First-principles data

amorphous Ga-Zn mixed oxide with a molar Ga-to-Zn ratio of 5:1, Ga atom (bonded to 4 O; to 5 O without the defect; 3.94 Å from the defect) at interstitial H (charge -1; as a hydroxyl; nearest metals Ga at 2.4 Å, Ga at 2.5 Å, Ga at 2.9 Å, Ga at 3.0 Å and Ga at 3.2 Å) | LAK on r²SCAN geometries (remark: such values missed their lab check; a learned potential made the glass; metals trap two of the electrons; includes a lasting rearrangement of the glass) | ⁷¹Ga C_Q 22.9 MHz
anatase TiO₂ (I4₁/amd), manganese at the titanium position, charge -1, spin 2, about D2d symmetry, nucleus: Mn with 6 O at 1.90 to 2.02 Å, part of the defect and with the most spin | DD-PBE0 on HSE06 geometries | Voronoi spin population of the atom 3.665 electrons
elementary step Ni(CH₂CHCH₂)₂(ads) → Ni(CH₂CHCH₂)(CH₂CCH₂)(ads) + H(ads) on N(CH₃)₂-precovered (2.9 nm⁻²) δ-Ni₂Si(100) with Ni termination, indexed in the b < a < c setting, surface cell area 1.05 nm² | harmonic transition-state theory on rev-vdW-DF2 (remark: this method missed its lab check on clean surfaces' barriers; the layer rearranges into a higher form than its reference, and a lower one may exist; may be too fast, as any rise to the separated fragments isn't counted) | log10 of the unblocked reaction probability per gas-surface encounter at 300 °C (no blocking by the layer) -0.1
amorphous Ta2O5 with 4.7 OH per nm², C atom (in C8H20N2OTa; bonded to 3 H and C; C-C 1.52 Å) of the adsorbed product of the step O-Ta(NtBu)(NEt2)2* + H2O → O-Ta(NtBu)(NEt2)(OH)* + HNEt2 (earlier: Ta(NtBu)(NEt2)3 binds at O-H and loses NEt2 as HNEt2), coverage 0.79 per nm² | HSE06 ΔSCF on r²SCAN+rVV10 geometries (remark: its lab check passed, but had no case like this; one small patch, and a learned potential made the glass; the surface is metastable, as it has a lower form; the product may have lower forms) | BE(C 1s) relative to E_vac of the surface prior to adsorption (single-line experimental calibration) 289.75 eV
amorphous In-Ga-Zn oxide (In:Ga:Zn = 2:1:3), O atom (bonded to 1 In and 3 Zn at 1.93 to 2.48 Å), defect-free, quenched sample 6 | LAK on r²SCAN geometries (remark: such values missed their lab check; a learned potential made the glass; the sign means little, as η is near 1) | oxygen-17 quadrupolar coupling C_Q 2.45 MHz
amorphous Ga-Zn mixed oxide with a molar Ga-to-Zn ratio of 2:1, O atom (neighbours Ga at 1.81 Å (which has 4 O), Ga at 1.84 Å (5 O), Zn at 2.06 Å (4 O); 3.53 Å from the defect) at an O vacancy (charge 0; the missing O was bonded to 2 Ga and 1 Zn; nearest metals Ga at 1.4 Å, Ga at 1.6 Å, Zn at 2.4 Å, Ga at 3.1 Å and Ga at 3.3 Å), spectrum broadened by 1 eV, photon energies calibrated using the experimental ZnO peak | r²SCAN with a full core hole (remark: such values missed their lab check; a learned potential made the glass) | X-ray absorption onset E_onset at the O K edge (0.25 Mb criterion) 532.31 eV | center of gravity of the O K-edge absorption from 528 to 548 eV 538.88 eV | photon energy of the 1st of 4 absorption maxima at the oxygen K edge 535.5 eV | photon energy of O K-edge absorption peak 2 of 4 539.8 eV | oxygen K-edge NEXAFS peak position (3rd peak out of 4) 543.3 eV | energy position of peak 4 of 4 in the O K-edge X-ray absorption near-edge structure 547.3 eV
one cadmium atom on an unsupported, defect-free monolayer of 1T-PtS₂ | HSE06+rVV10 on r²SCAN+rVV10 geometries (remark: not checked against measurements; the highest hop lies on one face, not in the crossing) | permeation barrier across the sheet, referenced to the landing site 3.32 eV
diamond cubic Si, substitutional tellurium atom complexed with a substitutional sulfur atom, total magnetization (μB): 1 for q = +1, 0 for q = 0 | r²SCAN + one-dimensional multiphonon theory with HSE06 coupling (remark: depends on the cell's size; other routes probably dominate; such values missed their lab check badly, and real capture can be far faster) | direct multiphonon electron capture cross-section at 300 K, charge state +1 1.4e-14 cm²
amorphous In-Zn mixed oxide with a molar In-to-Zn ratio of 5:1, O atom (bonded to 3 In at 2.04 to 2.15 Å), undefected host, quenched structure no. 4 | LAK on r²SCAN geometries (remark: such values missed their lab check; a learned potential made the glass) | oxygen-17 quadrupolar coupling C_Q 4.94 MHz
amorphous multicomponent oxide with In, Ga and Zn cations in a mole ratio of 1:4:1, O atom (bonded to 3 Ga and 1 Zn; 2.94 Å from the defect) at an O vacancy holding one H (charge +1; as H on metal; the missing O was bonded to 2 Ga; nearest metals Ga at 1.8 Å, Ga at 2.4 Å, Zn at 2.7 Å, Ga at 2.9 Å and Zn at 3.0 Å) | r2SCAN (remark: not checked against measurements; a learned potential made the glass; without the cell's charged background, about 0.2 eV higher per unit of positive charge; with the core hole its sign may differ) | initial-state O 1s core-level shift (CLS) from the mean O binding energy in the defect-free film 0.43 eV | initial-state O 1s core-level binding energy shift relative to the same atom in the defect-free structure 0.10 eV
Si vacancy near the SiO₂/Si(111) interface, site with 4 bonded Si neighbours, 4.0 Å into Si from interface 1 | HSE06 (remark: one site in one model; one charge is only metastable; a nearby site is lower; a lower state of another sort isn't counted; this method missed its lab check) | vertical (Franck–Condon) transition level from charge state +1 to 0, above EV of Si 0.16 eV | lattice relaxation energy following the vertical +1 → 0 transition 0.33 eV | configuration-coordinate difference ΔQ between the +1 and 0 charge states 5.5 amu^½ Å
zinc-blende Si₀.₅Ge₀.₅ (F-43m), cobalt at the silicon position, an ordered alloy, charge -1, spin 1, about Cs symmetry, nucleus: Co with 4 Ge at 2.36 to 2.41 Å, part of the defect and with the most spin | DD-PBE0 on HSE06 geometries | Voronoi spin population of the atom 1.766 electrons
cubic CaF₂ (Fm-3m), fluorine self-interstitial complexed with oxygen at the fluorine position, charge -1, C3v symmetry, local vibrational mode: the 3rd highest of 3, mostly of atoms other than the defect's O and F | PBEsol at r²SCAN's lattice (remark: may lie within the host's longitudinal optical band) | ω_harm 433 cm⁻¹
ordinary Ge-O bond near the interface of HfO₂ with Ge(001), 0.0 Å into the Ge from interface 1, the upper (001) face of Ge against HfO2, total charge 0, reaction: Ge-O + H2 → Ge-H + H-O | HISS (remark: one path at one site in one model; the bonds that change differ from those named; an end point may not be fully relaxed; the path dips below its start; not checked against measurements) | formation energy of the initial state from the neutral site and gas-phase H₂ 0.13 eV
CH₃CH₂OH* → CH₃CHOH* + H* on Ru(0001) precovered with 9.8 O/nm², surface cell area 1.02 nm² | rev-vdW-DF2 (remark: not checked against measurements) | ΔE_rxn (species adsorbed separately) 0.78 eV
(CH₃)₂NNH₂* dissociation to CH₃N(CH₂)NH₂* and H* on the Ir(111) surface at a Cp precoverage of 1.9 nm⁻², surface cell area 1.61 nm² | harmonic transition-state theory on r²SCAN+rVV10//rev-vdW-DF2 (remark: the same calculation in rev-vdW-DF2 missed its lab check on clean surfaces' barriers; the layer has a lower arrangement that the search missed; any barrier to entering the layer is left out; may be too fast, as any rise to the separated fragments isn't counted) | log10 of the unblocked reaction probability per gas-surface encounter at 300 °C (no blocking by the layer) 0.0